Calculated properties

- TlLaO₂ (R3̄m): HSE06 magnetic moment 0.0 μB per atom
- Ni₂Zn₃Ge (Fd3̄m): r2SCAN magnetic moment 0.0 μB per atom
- alpha-molybdenum(VI) oxide (Pnma): r2SCAN magnetic moment 0.0 μB per atom
- CuSiAsS (Pca2₁): r2SCAN magnetic moment 0.0 μB per atom
- YbSiF₆ (R3̄m): r2SCAN magnetic moment 0.0 μB per atom
- LiCaCl₃ (R3c): r²SCAN+rVV10 magnetic moment 0.0 μB per atom
- Si₂O(PO₄)₂ (C2/m): r2SCAN magnetic moment 0.0 μB per atom
- LaGeSi (P6̄m2): LDA magnetic moment 0.0 μB per atom
- DyPt₃Ga₂ (P6₃/mmc): r2SCAN (remark: 4f moments left out) magnetic moment 0.0 μB per atom
- Lu(OH)₂Cl (P2₁/m): r²SCAN+rVV10 magnetic moment 0.0 μB per atom
- Ba2IrNbO6 (Fm-3m): r²SCAN+rVV10 magnetic moment 0.0 μB per atom
- Ca₄BiAsI₂ (R3̄m): PBEsol magnetic moment 0.0 μB per atom
- La₃Sn (Pm3̄m): r²SCAN+rVV10 magnetic moment 0.2 μB per atom
- BaAg₂S₂ (P3̄m1): r²SCAN+rVV10 magnetic moment 0.0 μB per atom
- Ga2GeO5 (C2/m): r2SCAN magnetic moment 0.0 μB per atom
- NaIrP (P2₁3): r2SCAN magnetic moment 0.0 μB per atom
- LiLa₃S₄ (Pm3̄m): r²SCAN+rVV10 magnetic moment 0.0 μB per atom
- BaLa₂ZnO₅ (I4/mcm): r2SCAN magnetic moment 0.0 μB per atom
- NaOs2Si2 (I4/mmm): r2SCAN magnetic moment 0.0 μB per atom
- Zr₃Te (I4̄): r²SCAN+rVV10 magnetic moment 0.0 μB per atom
- SnS (P1): r2SCAN magnetic moment 0.0 μB per atom
- NaAlSi₂S₆ (P3₂): r2SCAN magnetic moment 0.0 μB per atom
- Hf₃Mo₃SiAs₂ (P6̄2m): r2SCAN magnetic moment 0.0 μB per atom
- YBiOS₂ (P4/nmm): r²SCAN+rVV10 magnetic moment 0.0 μB per atom
- LiInCl₄ (P2/c): r²SCAN+rVV10 magnetic moment 0.0 μB per atom
- NbMoCo (Fmmm): r2SCAN magnetic moment 0.0 μB per atom
- RaBaCu4As4 (P4/nmm): r2SCAN magnetic moment 0.0 μB per atom
- LaInI₄ (Amm2): r²SCAN+rVV10 magnetic moment 0.0 μB per atom
- BaIr₂P₂ (I4/mmm): PBEsol magnetic moment 0.0 μB per atom
- BaCuZn2 (R-3m): r2SCAN magnetic moment 0.0 μB per atom
- Ba2CaSb2 (P-3m1): r²SCAN+rVV10 magnetic moment 0.0 μB per atom
- LaYSc (R3m): r2SCAN magnetic moment 0.0 μB per atom